formula  space group  case  method  remark  result
elementary step HCO* + * → CO* + H* on Pt(111)  -  -  rev-vdW-DF2  -  stretched C-H bond length in the TS geometry (bond breaking) 1.26 Å; imaginary frequency of the transition state (magnitude, rigid slab) 266 cm-1; Q_ads^TS (Bader, net) 0.00 e; zero-point energy contribution to the forward activation barrier -0.11 eV
CHCHCHCHC* → CHCHCHC* + CH* on N/Ti-terminated TiN(100)  -  -  RPBE//rev-vdW-DF2  not checked against measurements  ΔE of reaction with adsorbates at infinite separation 1.04 eV
gas-phase reaction GaF3(NMe3) → GaF3 + NMe3  -  -  CCSD(T)//PBE0-D3(BJ)  -  DH_298 (bond dissociation enthalpy) 189.7 kJ/mol
crystalline Si₃Ge (P-4m2) with 7.5×10²⁰ cm⁻³ of Bi impurities at 2.08% Si-site occupancy  -  ordered alloy, periodic array of neutral dopants, site beside 2 Si and 2 Ge, at the undoped r2SCAN lattice, site symmetry mm2, no spin-orbit coupling  LAK on r2SCAN geometries  not checked against measurements; another form is close in energy, and other methods may prefer it  ratio of free-electron concentration to dopant concentration 1
homogeneous gas-phase protolytic reaction between TiF₄ and N₂H₄ producing Ti(NH₂NH)F₃ and HF  -  -  transition-state theory with Eckart tunneling on PBE0-D3(BJ)//ωB97X-D3(BJ)  the same calculation in ωB97M-V missed its lab check on rates  log₁₀ of the second-order rate constant (cm³ molecule⁻¹ s⁻¹) in the infinite-pressure limit at 100 °C -18.7; log₁₀ of the second-order rate constant (cm³ molecule⁻¹ s⁻¹) in the infinite-pressure limit at 200 °C -17.7; log₁₀ of the second-order rate constant (cm³ molecule⁻¹ s⁻¹) in the infinite-pressure limit at 300 °C -16.9; log₁₀ of the second-order rate constant (cm³ molecule⁻¹ s⁻¹) in the infinite-pressure limit at 400 °C -16.4
Si-alloyed polar Pca2₁ ZrO₂ with Si on 6.25% of cation sites  -  epitaxially strained to the (001) plane of the polar phase at 0% biaxial strain, in its own lowest-energy orientation, single Zr₃₀Si₂O₆₄ SQS  r2SCAN+rVV10  -  cell volume normalized per cation site 33.84 Å³; average in-plane stress (positive = tensile, negative = compressive) -0.5 GPa
GaN  P6₃mc, no. 186  wurtzite, (101̄0)[0001] shear, all other stress components relaxed  PBEsol  -  true shear stress at a shear strain of 1.4% 1.28 GPa; true shear stress at a shear strain of 3.5% 3.19 GPa; true shear stress at a shear strain of 7% 6.35 GPa; true shear stress at a shear strain of 10.5% 9.47 GPa; true shear stress at a shear strain of 14% 12.5 GPa; true shear stress at a shear strain of 17.5% 15.4 GPa
(2×2)-O/Ru(0001) (0.25 ML, hcp hollow)  -  surface Ru atom (bonded to H and 9 Ru, and to S of the adsorbate; 1.2 Å below the adsorbate-free surface's top heavy atom) beside the adsorbed product of the step H2S → SH* + H* (H2S dissociates at a bond to H), areal coverage of 0.99 per square nanometer  r2SCAN ΔSCF on r2SCAN+rVV10 geometries  the product may have lower forms  Ru 3d5/2 core-electron binding energy (CEBE) from E_F on a scale anchored to one measured line 279.81 eV; ΔBE(Ru 3d5/2) vs. the substrate peak -0.18 eV; initial-state Ru 3d5/2 chemical shift referenced to the substrate signal -0.17 eV; Ru 3d5/2 core-level shift from the substrate line (final-state part only) -0.01 eV
amorphous indium gallium zinc oxide with an atomic ratio of In:Ga:Zn = 1:2:1  -  O atom (bonded to 3 In and 1 Ga at 2.04 to 2.22 Å), pristine structure from quench run 4  r2SCAN  such values missed their lab check; a learned potential made the glass  electric quadrupole coupling constant C_Q of the O-17 nucleus 1.44 MHz; asymmetry η_Q of the quadrupole coupling tensor 0.55
isolated system of one neutral ruthenium atom and one neutral iodine atom  -  head-on approach along the lowest potential curve found, at the stated c.m. energy  scalar-relativistic PBE0  not checked against measurements  minimum interatomic separation R_min in a collision at 1 eV 1.960 Å; minimum interatomic separation R_min in a collision at 3 eV 1.880 Å; minimum interatomic separation R_min in a collision at 10 eV 1.715 Å; minimum interatomic separation R_min in a collision at 30 eV 1.502 Å; minimum interatomic separation R_min in a collision at 100 eV 1.230 Å; minimum interatomic separation R_min in a collision at 300 eV 0.973 Å
β-Si3N4(10-10) with 4.5 NH2 and 4.5 NH per nm²  -  recoil ejection of NH2 from the surface, kick along the outward normal to the group NH2 as a whole, which has 1 N-Si bond to the surface and whose N lies 0.52 Å below the highest atom, 1.32 nm² cell at 0 K, one trajectory after a recoil of 5.418 eV  r2SCAN molecular dynamics  -  maximum restoring force on NH₂ 3.87 eV/Å; upward displacement of the NH₂ at maximum restoring force 0.440 Å; angle of departure from the surface normal as the recoiling NH₂ comes clear 11 degrees; translational kinetic energy of NH₂ parallel to the surface at the moment of escape 0.02 eV; kinetic energy of the NH₂ group about its centre of mass as it comes free 0.04 eV; kinetic energy in the slab upon escape of the NH₂ species 0.33 eV
near-interface Zn vacancy with 2 added H in an amorphous HfO₂/amorphous InGaZn₄O₇ stack  -  2.2 Å into the a-InGaZn₄O₇ from interface 1  HSE06  one site in one model; the passivant doesn't stay bonded at the defect; the defect moves or rebonds away from this site; this method missed its lab check  isotropic part of the 17O hyperfine tensor at the atom with the largest spin, charge state +3 -53.2 MHz
aqueous-phase ligand substitution [Mn(H₂O)₆]²⁺ + C₂H₆O₇P₂²⁻ → [Mn(C₂H₆O₇P₂)(H₂O)₄] + 2 H₂O  -  ligand, in any protonation state: 1-hydroxyethane-1,1-diphosphonate  LC-ωPBE-D3(BJ)/SMD//B3LYP-D4 with no outer waters  the same calculation in ωB97M-V/SMD missed its lab check; the method's mean absolute error on like measurements is 8.8 log units  log K for binding at 25 °C 15.2
gas-phase ion-pair formation e⁻ + Mo(NtBu)(OH)2 → Mo(NtBu)(OH)⁺ + OH⁻ + e⁻  -  -  PBE0-D3(BJ)//ωB97X-D3(BJ)  not checked against measurements; a ground state's spin is unsure  thermodynamic threshold energy at 0 K 9.38 eV
amorphous In-Ga-Zn oxide (In:Ga:Zn = 5:1:3)  -  O atom (bonded to 3 In; to 4 In without the defect; 2.99 Å from the defect) at interstitial H (charge -1; as a hydroxyl; nearest metals Ga at 2.4 Å, Ga at 2.6 Å, Zn at 2.6 Å, In at 2.7 Å and In at 2.8 Å)  LAK on r2SCAN geometries  such values missed their lab check; a learned potential made the glass; it may ionize in a larger cell; metals trap two of the electrons, and in HSE06 such forms are almost never as stable as charge +1; includes a lasting rearrangement of the glass  electric quadrupole coupling constant C_Q of the O-17 nucleus 5.68 MHz
interface-adjacent O vacancy for o-Hf₀.₅Zr₀.₅O₂(100) on a-SiO₂  -  0.7 Å into the amorphous SiO2 from interface 2, at a site bonded to 1 Hf + 1 Si, Fermi level at the VBM of orthorhombic Hf0.5Zr0.5O2, against O2 molecules  HSE06  one site in one model; probably a metastable form; not checked against measurements  defect formation energy in charge state +1 1.31 eV
amorphous indium zinc oxide (In:Zn = 1:1 in atomic ratio) with interstitial hydrogen  -  charge +1, hydroxyl O bonded to Zn at 2.13 Å and In at 2.19 and 2.20 Å, next O at 1.57 Å from H  r2SCAN  a learned potential made the glass; this method's wavenumbers just missed their lab check  harmonic ν(O-H) 2802 cm-1; length of the O–H bond 1.010 Å; Q_B(H) 0.62 e
CH adsorbed on Ir(111) already carrying 5.8 I adatoms per square nanometre  -  surface cell area 1.03 nm²  RPBE//rev-vdW-DF2  the same calculation in rev-vdW-DF2 missed its lab check on clean surfaces  formation energy referenced to gas-phase CH₄ and H₂ 1.37 eV; weakening of adsorption relative to the clean surface (positive if weaker) 0.55 eV
t-Hf₀.₅Zr₀.₅O₂ (001) slab in vacuum (P42/nmc, 6 cation layers)  -  2 H₂O adsorbed on each side of the slab per 26 Å² cell, Hf and Zr on alternating planes, indexed to a 3.6 × 3.6 × 5.2 Å bulk cell  LDA on r2SCAN+rVV10 geometries  the same calculation in r2SCAN+rVV10 missed its lab check; it may have no barrier to the lower form; only metastable  surface energy γ (mean of both faces, relative to the crystal and free H2O at 0 K) -0.45 J m⁻²; binding energy per adsorbed H₂O relative to the pristine film (negative for favorable binding) -1.720 eV
hydroxylated monoclinic ZrO₂(1̄11) facet bearing 4.5 bridging OH groups per square nanometer  -  reaction O-H* + Ru(tmm)(CO)3 → O-Ru(CO)3(tmm·H)* (Ru(tmm)(CO)3 = tricarbonyl(trimethylenemethane)ruthenium) at a full inhibitor layer of 3-hexyne (bound by hexyne + H* → C6H11*; 3.0 per nm²), surface cell area 1.33 nm², p = 10 Pa  transition-state theory on HSE06-D3(BJ)//r2SCAN+rVV10  not checked against measurements; a higher saddle may lie on the way; the product can fall back, so it assumes a further step that takes 1 s; with estimated vibrations  lg(r_net / s⁻¹) per site, competing pathways excluded, T = 150 °C -44.0; lg(r_net / s⁻¹) per site, competing pathways excluded, T = 250 °C -38.1; lg(r_net / s⁻¹) per site, competing pathways excluded, T = 350 °C -34.2
amorphous SiO2 with 4.1 OH per nm²  -  MoO2Cl2 adsorbed on a full inhibitor layer of CF3COOH (bound by CF3COOH + OH* → C2O2F3* + H2O; 3.4 per nm²), 1.45 nm² cell  HSE06-D3(BJ)//r2SCAN+rVV10  not checked against measurements; one patch of a glass that a learned potential made; the slab has a lower form  molecular ΔE_ads (negative for binding) -0.42 eV
amorphous indium gallium zinc oxide with an atomic ratio of In:Ga:Zn = 10:1:1  -  O atom (neighbours In at 2.11 Å (which has 5 O), In at 2.19 Å (6 O), In at 2.24 Å (5 O), In at 2.33 Å (6 O)), undefected host, quenched structure no. 1, broadening width 1 eV, energies corrected to reproduce the experimental peak in ZnO  LAK with a full core hole on r2SCAN geometries  not checked against measurements; a learned potential made the glass  peak absorption cross section at the oxygen K edge (1st peak out of 2) 0.95 Mb; O K-edge XAS intensity at the top of peak 2 of 2 (as a cross section) 0.79 Mb
bare Mo(110)  -  butylphosphonic acid adsorbed, 1.12 nm² cell  RPBE//r2SCAN+rVV10  not checked against measurements  molecular ΔE_ads (negative for binding) -0.33 eV
Rh(CH₂CHCH₂)(CO)₂* → Rh(CH₂CHCH₂)(CO)* + CO* on Rh(211)  -  -  rev-vdW-DF2  this method missed its lab check  activation barrier relative to the adsorbed reactant 0.11 eV; transition-state energy referenced to the vapor-phase reactant -4.19 eV